Calculated properties

1. 3C-SiC, substitutional cobalt impurity at the carbon site, charge +1, Co relaxed off the site, like an interstitial beside a vacancy, no free-carrier scattering, 1e20 defects/cm³: PBEsol (partly with r2SCAN force constants) + T-matrix and Boltzmann transport (remark: the same calculation in r2SCAN missed its lab check on dopants that give free carriers; the defect's scattering is probably a little low; may not be converged in the phonon mesh; from a small supercell, whose images affect the defect strongly; rough, as a distortion around the defect is nearly unstable) LTC at 300 K with a 20 nm boundary MFP 26.1 W/mK, LTC at 300 K with a 100 nm boundary MFP 50.7 W/mK, LTC at 300 K with a 1000 nm boundary MFP 77.3 W/mK